Computed values

Formula & Space group & Case & Theory & Remark & Result & measured \\
\hline
Co4Ga3Ge & P4/mmm & - & GGA-PBEsol & without LO-TO splitting & highest phonon wavenumber at q = 0 (without LO–TO splitting) 246 cm⁻¹ & - \\
Ta2Si & I4/mcm & +3% biaxial strain in the (001) plane & GGA-PBEsol & - & atomic volume 16.4 Å³/atom & - \\
monoclinic ZnSiGeO$_5$ & C2/c & - & GGA-PBEsol & - & average electron effective mass 0.34 m0 & - \\
monoclinic Nb$_2$AlC & Cm & - & r²SCAN & - & crystallographic density D$_x$ 6.414 g/cm^3; average nearest-neighbor distance 2.352 Å; average bond length from Al to its 12 closest atoms 2.985 Å & Nb2AlC (P63/mmc): density = 6.34 g/cm³ (polycrystal) \\